First-principles data

Compound; Space group; System; Theory; Remark; Result
the gas-phase dissociative ionization e⁻ + phenol → OPh⁺ + H + 2 e⁻; -; -; r²SCAN-D4//ωB97X-D3(BJ); -; thermochemical threshold energy at 0 K 12.26 eV
Al₃Sc (scandium trialuminide); Pm3̄m; substitutional Ru on the Al sublattice at an anti-phase boundary on (111), fault vector 1/2[11̄0]; r²SCAN (VASP); -; "Bader charge of Ru (on the site nearest the fault plane) -2.5 e; shortest Ru-Al distance (on the site nearest the fault plane) 2.724 Å; displacement of Ru off its site (on the site nearest the fault plane) 0.05 Å; Bader charge of Ru (far from the fault) -2.6 e; shortest Ru-Al distance (far from the fault) 2.758 Å; displacement of Ru off its site (far from the fault) 0.01 Å"
In-Ga-Zn oxide (amorphous, 1:3:2 metal atomic ratio); -; "Ga atom (bonded to 4 O; 3.75 Å from the defect) at interstitial H (charge -1; as H on metal; nearest metals Ga at 1.6 Å, Ga at 2.5 Å, Zn at 2.8 Å, Zn at 2.9 Å and Zn at 3.4 Å)"; DFT (r2SCAN); "not checked against measurements; a learned potential made the glass; usually not the lowest form at this charge; includes a lasting rearrangement of the glass; without the cell's charged background, about 0.2 eV higher per unit of positive charge; with the core hole its sign may differ"; "initial-state Ga 1s binding-energy shift (relative to its element's mean in the defect-free film) -0.21 eV; initial-state Ga 1s binding-energy shift (relative to the same atom without the defect) -0.06 eV"
cleavage of the SeF₃–O bond in gas-phase SeOF₃; -; -; ωB97M-V//ωB97X-D3(BJ); not checked against measurements; bond dissociation energy at 0 K 2.58 eV
splitting of adsorbed SiI₂N(CH₃)₂ into adsorbed SiIN(CH₃)₂ and one iodine adatom on the silicon-terminated (210) face of TiSi (axis lengths b < c < a); -; -; harmonic transition-state theory on RPBE//rev-vdW-DF2; -; "log10 of the forward rate constant in s⁻¹ (200 °C) 11.3; log10 of the forward rate constant in s⁻¹ (300 °C) 11.5; log10 of the forward rate constant in s⁻¹ (400 °C) 11.6; log10 of the backward rate constant in s⁻¹ (300 °C, per site at unit coverages) 12.0"
amorphous gallium zinc oxide with an atomic Ga:Zn ratio of 1:5; -; "H atom (neighbours Zn at 1.63 Å (which has 3 O), Zn at 1.67 Å (3 O); nearest O at 2.76 and 2.80 Å) at an O vacancy holding one H (charge +1; as H on metal; the missing O was bonded to 4 Zn; nearest metals Zn at 1.7 Å, Zn at 2.1 Å, Zn at 2.7 Å, Zn at 2.7 Å and Ga at 3.2 Å)"; HSE06 on r²SCAN geometries; "such values missed their lab check, which had only other elements; a learned potential made the glass"; "quadrupole coupling C_Q of ²H 0.052 MHz; field-gradient asymmetry η 0.86"
C (carbon); Fd3̄m; intrinsic Frank partial, b = 1/3⟨111⟩, ξ = ⟨110⟩, SF plane (111), best core geometry from the search, dipole configuration under periodic boundary conditions, core spacing 11 Å; HSE06 on r²SCAN geometries; "not checked against measurements; a split core, whose energy depends on the cell"; line energy (core, elastic and stacking fault parts) 3.537 eV/Å
an adlayer of CHC on Si-terminated C49-TiSi2(021) (axes a < c < b); -; 1.36 nm² cell; rev-vdW-DF2; "not checked against measurements; the surface itself rearranges"; "mean formation energy per adsorbate (5.2 per nm², against CH4(g) and H2(g)) 2.65 eV; mean formation energy per adsorbate (7.4 per nm², against CH4(g) and H2(g)) 2.83 eV; mean formation energy per adsorbate (8.1 per nm², against CH4(g) and H2(g)) 2.88 eV; mean formation energy per adsorbate (8.8 per nm², against CH4(g) and H2(g)) 2.95 eV; mean formation energy per adsorbate (11.1 per nm², against CH4(g) and H2(g)) 3.15 eV; mean formation energy per adsorbate (14.7 per nm², against CH4(g) and H2(g)) 3.57 eV"
bare Ru(0001); -; "reaction CHO2* → H* + CO2 at a full inhibitor layer of HCOOH (bound by HCOOH → CHO2* + ½ H2; 7.6 per nm²), 1.57 nm² cell"; r²SCAN+rVV10; -; "C-H distance at the transition state (a bond that the reaction breaks) 1.67 Å; O-Ru distance at the transition state (a bond that the reaction breaks, shorter of two) 2.10 Å; O-Ru distance at the transition state (a bond that the reaction breaks, longer of two) 2.11 Å; lower bound on the transition state's imaginary frequency 523 cm-1; zero-point correction to the activation barrier -0.18 eV"
HfCl₄ on α-cristobalite SiO₂(101) with 4.9 Si-CH₃/nm²; -; 0.61 intact molecules per nm²; r²SCAN+rVV10; -; "net Bader charge on the adsorbate 0.00 e; vacuum level shift on adsorption 0.13 eV"
gaseous Cr(CO)5; -; name: pentacarbonylchromium; r²SCAN-D4//ωB97X-D3(BJ); not checked against measurements; "adiabatic electron affinity 2.42 eV; anion vertical detachment energy 2.58 eV"
GaMe3 adsorbed on hydroxylated monoclinic HfO2(-111), with 2.3 terminal OH, 2.3 bridging OH and 2.3 H2O per nm²; -; 0.76 intact molecules per nm²; r²SCAN+rVV10; a bond of the surface opens; "net Bader charge on the adsorbate -0.04 e; vacuum level shift on adsorption 0.20 eV"
NH₂/H-terminated AlN(101̄0) (one NH₂ on each surface Al, one H on each surface N); -; "band of the antisymmetric C-H stretch of CH3 bonded to N (the lower in wavenumber of 2 such; one mode per cell) at the reacting site after the step N-H* + Hf(NEtMe)4 → N-Hf(NEtMe)3* + HNEtMe, slab model with a cell area of 0.9 nm²"; r²SCAN+rVV10; "noisy force constants; the product may have lower forms"; "harmonic wavenumber 2949 cm-1; anharmonic wavenumber (Morse estimate) 2819 cm-1; harmonic wavenumber with D in place of H 2180 cm-1"
a-Si₃N₄ slab terminated by NH₂ (4.3 nm⁻²) and NH (4.3 nm⁻²); -; "reaction N-H* + Ru(EtCp)2 → N-Ru(EtCp)* + EtCpH (Ru(EtCp)2 = bis(ethylcyclopentadienyl)ruthenium) at a full inhibitor layer of butyltrihydroxysilane (bound by Si(nBu)(OH)3 + NH2* → SiC4H11O3* + NH3; 3.4 per nm²), less one molecule per cell,, 1.16 nm² periodic slab model"; ωB97M-V//r²SCAN+rVV10; "not checked against measurements; an unconfirmed saddle; its edge-sharing tetrahedra may be unusually reactive; one patch of a glass that a learned potential made; the reference layer relaxed to a lower form; the slab has a lower form"; "transition-state energy (relative to the separated reactants) 2.49 eV; activation barrier (from the adsorbed state) 3.91 eV; shift of the transition-state energy by the inhibitor (inhibited less uninhibited surface, each at its best site) 0.51 eV"
Al(CH₃)F* → Al(CH₃)* + F* on Mo(321); -; -; rev-vdW-DF2; this method puts whole depositions too far uphill; reaction energy (each species adsorbed separately) -0.31 eV
In-Ga-Zn oxide (amorphous, 4:1:1 metal atomic ratio); -; "Zn atom (neighbours O at 1.89, 2.06, 2.10, 2.16 and 2.18 Å; nearest metal In at 2.96 Å), melt-quench model no. 3, without defects"; r²SCAN ΔSCF; "not checked against measurements; a learned potential made the glass"; core-level Zn 2p binding-energy shift (relative to its element's mean in the defect-free film) -0.19 eV